Crystal; Space group; System; Method; Remark; Calculated VBM–CBM gap [eV]; measured
monoclinic Bi3SbTe6; Pm, monoclinic; -; DFT (LDA); doubtful: the gap is so narrow that the bands may be crossed or inverted; 0.09; -
tetragonal CsO2 (001); -; film 14.3 angstroms in thickness; DFT-PBEsol; -; 0.00; -
PbI2 (lead iodide); -; two-dimensional crystal; DFT-PBE; -; 2.54; -
Zr2GeSiO8; I-4; -; DFT-PBEsol; -; 4.08; -
rhombohedral NbS2 (niobium sulfide); R-3m, rhombohedral; two-dimensional crystal, 4L; r2SCAN+rVV10; -; 0.00; bulk NbS2 (2H, P63/mmc): band gap = 0 eV (a metal, no gap)
θ-Al2O3 (001); -; film 10.9 angstroms in thickness; PBE+D3(BJ); -; 2.82; bulk Al2O3 (θ, C2/m): band gap = 7.4 eV
Ca2NH; P-3m1; (10-10) surface, 9.0 Å film; DFT (LDA); -; 1.28; -
Sc2AlN3; -; (10-10) film, about 8 Å thick ({211} on the underlying cubic axes), with Ga for the outermost Sc; DFT-HSE06; -; 0.91; -